DFT results

| crystal | case | functional | remark | nearest-neighbor C–B distance [Å] | nearest-neighbor C–P distance (2 P atoms) [Å] |
|---|---|---|---|---|---|
| cubic boron phosphide | C at an interstitial site, electrically neutral | PBEsol | from a small supercell, whose images affect the defect strongly | 1.44 | 1.71 |